First-principles data

Compound	Space group	Method	Result
SrAu4Zn2Al	R-3m, No. 166	r2SCAN	unsigned quadrupole coupling constant (QCC) of Zn 12.0 MHz; highest nuclear quadrupole resonance frequency of zinc 3.60 MHz; electric field gradient Vzz at Al 0.85 ×10²¹ V/m²; asymmetry parameter η of the Al EFG tensor 0.00; unsigned quadrupole coupling constant (QCC) of Al 3.01 MHz; highest nuclear quadrupole resonance frequency of aluminum 0.902 MHz
SrCaIr2Si2	P4mm	r2SCAN	unsigned quadrupole coupling constant (QCC) of Ca 1.06 MHz; highest nuclear quadrupole resonance frequency of calcium 0.226 MHz
LaPt2CuAl	I-4m2	r2SCAN	unsigned quadrupole coupling constant (QCC) of Cu 2.21 MHz; highest nuclear quadrupole resonance frequency of copper 1.10 MHz; electric field gradient Vzz at Al -0.84 ×10²¹ V/m²; asymmetry parameter η of the Al EFG tensor 0.00; unsigned quadrupole coupling constant (QCC) of Al 2.97 MHz; highest nuclear quadrupole resonance frequency of aluminum 0.890 MHz
CoVO3	P-1	r2SCAN+U	unsigned quadrupole coupling constant (QCC) of V 5.15 MHz; highest nuclear quadrupole resonance frequency of vanadium 1.07 MHz
SrIn2Ge2	P-3m1, No. 164	r2SCAN	unsigned quadrupole coupling constant (QCC) of In 76.1 MHz; highest nuclear quadrupole resonance frequency of indium 12.7 MHz; electric field gradient Vzz at Ge -1.00 ×10²¹ V/m²; asymmetry parameter η of the Ge EFG tensor 0.00; unsigned quadrupole coupling constant (QCC) of Ge 4.75 MHz; highest nuclear quadrupole resonance frequency of germanium 0.792 MHz
La4AgSiN	Cmcm, No. 63	r2SCAN	unsigned quadrupole coupling constant (QCC) of N 1.20 MHz; highest nuclear quadrupole resonance frequency of nitrogen 0.907 MHz
KNaBeF4	P2_1/m, No. 11	r2SCAN	unsigned quadrupole coupling constant (QCC) of Na 2.40 MHz; highest nuclear quadrupole resonance frequency of sodium 1.26 MHz; electric field gradient Vzz at Be 0.101 ×10²¹ V/m²; asymmetry parameter η of the Be EFG tensor 0.39; unsigned quadrupole coupling constant (QCC) of Be 0.129 MHz; highest nuclear quadrupole resonance frequency of beryllium 0.066 MHz
LaPtZn	P-62m, No. 189	r2SCAN	unsigned quadrupole coupling constant (QCC) of Zn 10.1 MHz; highest nuclear quadrupole resonance frequency of zinc 3.02 MHz
CoTiTeO6	P-31c, No. 163	r2SCAN+U	unsigned quadrupole coupling constant (QCC) of Ti 18.4 MHz; highest nuclear quadrupole resonance frequency of titanium 3.95 MHz; electric field gradient Vzz at Te 2.46 ×10²¹ V/m²; asymmetry parameter η of the Te EFG tensor 0.00; electric field gradient Vzz at O 9.69 ×10²¹ V/m²; asymmetry parameter η of the O EFG tensor 0.66
Ag2Hf3OF12	R-3m	r2SCAN	unsigned quadrupole coupling constant (QCC) of O 0.041 MHz; highest nuclear quadrupole resonance frequency of oxygen 0.012 MHz
Tl2Ag2MnO6	C2/m	r2SCAN	unsigned quadrupole coupling constant (QCC) of Mn 24.2 MHz; highest nuclear quadrupole resonance frequency of manganese 7.19 MHz
Mg2CoNiGe2	Ibam, No. 72	r2SCAN	unsigned quadrupole coupling constant (QCC) of Co 3.12 MHz; highest nuclear quadrupole resonance frequency of cobalt 0.665 MHz; electric field gradient Vzz at Ni 0.30 ×10²¹ V/m²; asymmetry parameter η of the Ni EFG tensor 0.35; unsigned quadrupole coupling constant (QCC) of Ni 1.16 MHz; highest nuclear quadrupole resonance frequency of nickel 0.592 MHz